| compound | case | functional | remark | θ$_{out}$ of reflected H w.r.t. the surface normal [deg] | angle between the incident and final velocities of the scattered H [deg] |
|---|---|---|---|---|---|
| bare Mo(110) | one impact of a neutral 5 eV H atom, incident along the normal, on a line that passes 0.87 Å from Mo at the top and 0.84 Å from Mo 2.1 Å below the top, slab at 0 K | r²SCAN molecular dynamics | not checked against measurements; one trajectory, not a mean; leaves out the loss to the electrons, which may be larger | 78 | 102 |